DFT results

PbHf6O13 [P-1] / DFT-r2SCAN / density: 9.97 g/cm³ / energy above competing phases: 40 meV/atom / cohesive energy: 7.40 eV/atom
Ni14GaSb [P4/mmm] / DFT-r2SCAN / volume: 11.2 Å³/atom
Zr9N10 [R3m] / DFT-r2SCAN / formation energy: -1.82 eV/atom
θ-Al2O3 [C2/m] / DFT-r2SCAN / density: 3.62 g/cm³ / energy above competing phases: 21 meV/atom / cohesive energy: 6.43 eV/atom; vs measured: density = 3.56 g/cm³ (θ, 293 K); Al2O3 (rhombohedral, R-3c): cohesive energy = 6.38 eV per atom (atomization enthalpy at 298 K, thermochemical cycle)
CdSc5N5 [P4/mmm] / DFT-r2SCAN / volume: 12.6 Å³/atom
Pd2Bi (10-12) [P6_3/mmc] / r2SCAN+rVV10 / surface energy: 0.83 J/m2
Zn2GaPN4 [I-4], (123) surface / DFT-r2SCAN (remark: may be polar) / surface energy: 2.51 J/m2
Sr5CuIr4O18 [P1] / DFT-r2SCAN / bulk modulus: 71 GPa